r²SCAN+rVV10 run on clean Mo(110) surface, surface Mo atom (bonded to 10 Mo, and to Cl of the adsorbate; level with the adsorbate-free surface's top heavy atom; one of 4 alike) beside reacted TiCl4 (split into Cl2Ti (on Mo) and 2 × Cl (on Mo)), coverage 0.89 per nm² (remark: other products may be lower) finished: shortest bond length Mo-Mo = 2.66 Å, longest bond length Mo-Mo = 3.16 Å, bond length Mo-Cl (to the adsorbate) = 2.51 Å